With RPBE at r2SCAN's lattice, we obtain for N on Se's site next to a vacancy of Se in zinc-blende ZnSe [F-43m] (charge +1, Cs symmetry) (remark: the structure may be metastable in r2SCAN) a mean N–Zn distance over 4 neighbors of the defect N atom in a 64-site cell with one k-point of 1.965 Å.